1. CuRuSi2Y (I-4m2): r²SCAN orbital-resolved DOS at EF for Y 4d (eV⁻¹ per Y atom) 0.43, orbital-resolved DOS at EF for Ru 4d (eV⁻¹ per Ru atom) 0.87, orbital-resolved DOS at EF for Cu 3d (eV⁻¹ per Cu atom) 0.18, orbital-resolved DOS at EF for Si 3p (eV⁻¹ per Si atom) 0.23
2. MgSc2Zr3N6 (C2/m): r²SCAN density of electronic states at εF 0.20 per eV per atom